Calculated properties

formula  symmetry  method  Re ε$_r$ at 633 nm wavelength  dielectric loss factor ε″ at 633 nm wavelength
Sc$_6$Ge$_2$AsS$_3$  C2/m  DFT-r2SCAN  5.4  13
AuNi$_2$Sc$_2$  P4/mbm  DFT-r2SCAN  -2.3  18
Ni$_2$CaP$_4$  I4/mmm  DFT-r2SCAN  6.8  13
In$_6$Cu$_4$Y  I-42m  DFT-r2SCAN  -14  35
NdGa  Cmcm  DFT-r2SCAN  3.7  14
PdSn4As2  C2/m  r2SCAN+rVV10  5.6  24
ScY$_2$B$_6$  Pbam  DFT-r2SCAN  6.7  13
Sn$_2$Pt$_2$ZrSc  R3m  DFT-r2SCAN  18  1.9
YMgPtCu  F-43m  DFT-r2SCAN  -7.9  6.4
SnInY$_4$N  Cmcm  DFT-r2SCAN  -1.0  14
W$_3$Ta  Immm  DFT-r2SCAN  -2.4  24
Ca$_4$SrBa  F-43m  DFT-r2SCAN  -8.8  6.4
2H-niobium diselenide  P6$_3$/mmc  r2SCAN+rVV10  10  5.5
Zn$_9$AgRu$_2$  P4/mmm  DFT-r2SCAN  -6.1  25
Ca3Pd4Sn2P2  P-3m1  DFT-r2SCAN  18  14
FeRh2Zn  P4/mmm  DFT-r2SCAN  -3.3  33
InMgSr  P4/nmm  DFT-r2SCAN  -10  23
AuCuPtSc  I-4m2  DFT-r2SCAN  6.8  27
ZnAl  P4/nmm  DFT-r2SCAN  -21  34
BaSc2S3  P-3m1  DFT-r2SCAN  -1.6  1.7
Al$_2$PdZr$_6$  P-62m  DFT-r2SCAN  2.5  26
Ga$_3$RuNi$_2$Sc$_3$  P-62m  DFT-r2SCAN  5.1  15
SrCa2LaCo  P4/mmm  DFT-r2SCAN  -4.0  14
BaMg5Zn2  Immm  DFT-r2SCAN  -14  18